Formula	Case	Theory	Remark	Effective thin-film piezoelectric coefficient d33,f (substrate-clamped, along the surface normal) [pm/V]
wz-AlN:Zn,Zr with 8.33% Zn and 8.33% Zr as percentages of all cation sites	(0001) monodomain film, in-plane biaxial strain -1%, a single quasi-random Al40Zn4Zr4N48 configuration	DFT (LDA)	the same calculation in r2SCAN+rVV10 missed its lab check	5.14
polar orthorhombic HfO2 (space group Pca2_1) with 6.25% of the cations replaced by Al and 6.25% by Ta	single-domain (001) epitaxial film at -2% in-plane biaxial strain, single Hf28Al2Ta2O64 SQS, 1 ∥ long axis, 3 ∥ polarization defined relative to the fluorite phase	DFT-r2SCAN	not checked against measurements	-1.66